PBE+D3(BJ) gives the neutral S vacancy (V(S)) (site 1 of 2) in Ga₄TeSe₂S in P3m1, No. 156 (48-atom cell, from the pure elements) (remark: doubtful) an energy of formation of 3.42 eV.